Simulation summary

Q: What does r2SCAN+rVV10 give for ordered Si0.5Ge2.5N4 (#82) (remark: doubtful: it includes the strain energy of another functional's geometry)?
A: The mixing enthalpy with respect to I-43d Ge3N4 and I-43d Si3N4 is 4.604 meV atom⁻¹.